First-principles data

We ran HSEsol on a sheet of WMoS2Se2 (C2/m) (1 layer) (remark: doubtful) and found that its VBM depth below vacuum is 5.60 eV.
When a neutral Cu interstitial in BaCuZn2 (R-3m) (32-atom cell, from the pure elements) is calculated with MACE-MPA-0 (machine-learned potential), the defect formation energy is 0.39 eV.
When substitutional gallium on the molybdenum site in alpha-MoB2 (P6/mmm, no. 191) (site fraction 1/8) is calculated with PBEsol, the DOS near EF (about ±0.4 eV) is 0.461 states/eV per atom.
When MgAu2AgAl2 (P-3m1) is calculated with EAM (force field), the volume is 18.1 Å3/atom.
We ran HSE06 on P substituting for O in SrLa2O4 (Fd-3m) (1 in 16) (remark: doubtful: two programs disagree under PBEsol) and found that its largest atomic spin magnetic moment is 0.593 μB.
We ran PBEsol on the (101) surface of Zr4NbGa3 (I4/mcm) (7.0 Å film) and found that its surface energy is 2.00 J m⁻².
We ran HSE06 on neutral antisite phosphorus on the arsenic sublattice (site 1 of 2) in Y8As4PSe3 (R-3m, no. 166) (simulation box of 32 atoms) and found that its DOS near EF (about ±0.4 eV) is 0.254 states/eV per atom.
We ran LDA on substitutional aluminum on the silicon site (site 1 of 4) in TiW2HfSi4 (Pm, no. 6) (site fraction 1/16) and found that its DOS near EF (about ±0.4 eV) is 0.519 states/eV per atom.
We ran LDA on a 2D sheet of ScSe2 (P-1, no. 2) (3 layers thick) and found that its electron affinity χ is 4.97 eV.
When the (100) face of Pt2FeTi (I4/mmm, no. 139) (film 7.7 angstroms in thickness) is calculated with PBEsol (remark: doubtful), the net magnetization is 0.55 μB/atom.
When VTiC (I-4m2, no. 119) is calculated with PBEsol, the bulk modulus B is 190 GPa.
When the (100) face of AlWO4 (Cmmm, no. 65) (film 12.7 angstroms in thickness) is calculated with r2SCAN, the DOS near EF (about ±0.2 eV) is 0.113 states/eV per atom.